1. m-hafnium dioxide, argon at an interstitial site: HSE06 hybrid DFT distance from the Ar atom to its nearest neighbour, O (charge +2) 2.47 Å, distance from the Ar atom to its nearest neighbour, O (charge 0) 2.34 Å, distance from the Ar atom to its nearest neighbour, O (charge -1) 2.38 Å
2. solid Nb(acac)(OMe)4, molecular crystal, space group Pbca, 8 formula units per primitive cell, hypothetical packing copied from the Ta analogue: rev-vdW-DF2 density 1.685 g/cm³, shortest lattice constant 7.321 Å, middle lattice constant 14.222 Å, longest lattice constant 23.942 Å
3. gas-phase dissociative electron attachment e⁻ + Pt(acac)2 → Pt(acac) + acac⁻, acac: acetylacetonato: r2SCAN-D4//ωB97X-D3(BJ) (remark: not checked against measurements) thermochemical threshold energy at 0 K 2.33 eV
4. zinc-blende boron phosphide (space group No. 216), RTA, 300 K: r2SCAN + Boltzmann transport (3- and 4-phonon and isotope scattering) phonon mean free path (below which 10% of the heat is carried) 80 nm, phonon mean free path (below which 50% of the heat is carried) 600 nm, phonon mean free path (below which 90% of the heat is carried) 8600 nm
5. SiH on CoSi(100) with mixed Co/Si termination, 1.17 nm² surface supercell: rev-vdW-DF2 work function (7.7 per nm²) 4.54 eV, mean Bader charge per adsorbate (7.7 per nm²) 0.19 e, work function (10.2 per nm²) 4.57 eV, mean Bader charge per adsorbate (10.2 per nm²) 0.15 e, work function (12.8 per nm²) 4.60 eV, mean Bader charge per adsorbate (12.8 per nm²) 0.11 e
6. AlCl3 on Cl-terminated Si0.5Ge0.5(100)-(2×1), with one Cl per dimer atom, not dissociated, surface concentration 0.82E14 cm-2: HSE06-D3//r2SCAN+rVV10 (remark: not checked against measurements; one random arrangement of the alloy) adsorption energy (against half a free Al2Cl6 molecule) 0.02 eV
7. the reaction Mo(NH)I* → MoNI* + H* on Mo/N-terminated β-Mo2N(001): RPBE//rev-vdW-DF2 (remark: the program warned about an electronic state) activation barrier from the adsorbed reactant 1.04 eV
8. 4H-SiC (space group P63mc), interstitial O next to interstitial O, in its lowest form at each charge: HSE06 hybrid DFT (remark: not checked against measurements) change in formation energy at a hydrostatic volume change of -1.5% (charge 0) 356 meV, change in formation energy at a hydrostatic volume change of +1.5% (charge 0) -346 meV, change in formation energy at -2% biaxial strain in the (001) plane (charge 0) 757 meV, change in formation energy at +2% biaxial strain in the (001) plane (charge 0) -718 meV, change in formation energy at -1% strain under uniaxial stress along [100] in the most favourable orientation (charge 0) 95 meV, change in formation energy at +1% strain under uniaxial stress along [100] in the most favourable orientation (charge 0) -170 meV
9. unsupported 8-cation-layer (011) slab cleaved from ferroelectric o-Hf0.5Zr0.5O2 (Pca21), polar axis c, Hf and Zr in alternate planes, at +3% biaxial strain, with 1 × (OH⁻ added on the positive face and H⁺ added on the negative face) per 40 Å² cell: one-shot HSE06 on r2SCAN+rVV10 orbitals and geometries (remark: this method missed its lab check; sensitive to the arrangement of H; the k-mesh can miss a band edge) ionisation energy (from the bulk band edge, polarization's positive face) 8.28 eV, ionisation energy (from the bulk band edge, polarization's negative face) 6.51 eV
10. SiClI + I⁻ channel of DEA to gaseous SiClI2: B2GP-PLYP-D3(BJ)//ωB97X-D3(BJ) (remark: not checked against measurements) thermochemical threshold energy at 0 K -1.36 eV
11. the reaction N(CH3)3* → CH3N(CH2)CH3* + H* on Mo(110): harmonic transition-state theory on rev-vdW-DF2 (remark: this method missed its lab check on barriers) log10 of the forward rate constant in s⁻¹ (200 °C) 7.9, log10 of the forward rate constant in s⁻¹ (300 °C) 8.7, log10 of the forward rate constant in s⁻¹ (400 °C) 9.3, log10 of the backward rate constant in s⁻¹ (300 °C, per site at unit coverages) 1.3, log10 of the reaction probability per collision from the gas (300 °C) 0.0
12. monoclinic arsenic(III) selenide (space group No. 14), hydrogen at the selenium position, 4e Wyckoff site, 2 As neighbours, mean distance 2.41 Å: HSE06 hybrid DFT distance from the H atom to its nearest neighbour, As (charge +1) 1.52 Å, displacement of the H atom from the lattice site (charge +1) 0.85 Å, distance from the H atom to its nearest neighbour, As (charge 0) 1.53 Å, displacement of the H atom from the lattice site (charge 0) 0.91 Å, distance from the H atom to its nearest neighbour, As (charge -1) 1.53 Å, displacement of the H atom from the lattice site (charge -1) 1.22 Å
13. bare Rh(111) surface, C atom (in CO; bonded to O, and to 3 Rh of the surface) of the adsorbed product of the step W(CO)5* → W(CO)4* + CO* (earlier: W(CO)6 dissociates at its bond to CO), adsorbate coverage of 1.01 per nm²: r2SCAN on r2SCAN+rVV10 geometries (remark: the product may have lower forms) Bader charge of C (ground state) 0.77 e, Bader charge of C (with the core hole, counting its charge) 0.07 e, adsorbate's gain of Bader electrons with the core hole (which overstates the charge transfer) 1.16
14. (110) face of tungsten with a half monolayer of atomic oxygen adsorbed in threefold hollow positions (2×1 periodicity), reaction SiMe3(NMe2) → C5H14NSi* + H* (by C-H scission, on the surface's metal atoms; SiMe3(NMe2) = (dimethylamino)trimethylsilane), 1.13 nm² surface unit cell, gas-phase pressure of 10 Pa: transition-state theory on rev-vdW-DF2//r2SCAN+rVV10 (remark: this method missed its lab check on sticking probabilities; a lower path may exist) Arrhenius activation energy of the reaction from the adsorbed state (250 °C) 0.20 eV, log10 of the rate constant of the reaction from the adsorbed state in s⁻¹ (250 °C) 11.6, log10 of the reverse rate constant in s⁻¹ (250 °C) 11.9, log10 of the reaction probability per collision (250 °C) -0.6
15. gas-phase ligand exchange Cu(Me-amd) + AlCl3 → CuCl + Al(Me-amd)Cl2, Me-amd: N,N'-dimethylacetamidinate: PW6B95-D3(BJ)//ωB97X-D3(BJ) (remark: not checked against measurements) reaction enthalpy at 298 K -146.0 kJ/mol
16. gas-phase reaction AlMe2(NEtMe) → AlMe2 + NEtMe: a collision-limit estimate on r2SCAN-D4//PBE0-D3(BJ) (remark: not checked against measurements) log10 of an upper bound on the high-pressure rate constant in s⁻¹ (200 °C) -20.7, log10 of an upper bound on the high-pressure rate constant in s⁻¹ (300 °C) -13.7, log10 of an upper bound on the high-pressure rate constant in s⁻¹ (400 °C) -8.8